Simulation summary

a search for hops corrected in HSE06 (with a learned potential, which alone relaxed some or all structures) run on La2UO6 (Immm, #71) (remark: here with no correction for the supercell's size) finished: O vacancy migration barrier for 3D diffusion (HSE06) = 1.58 eV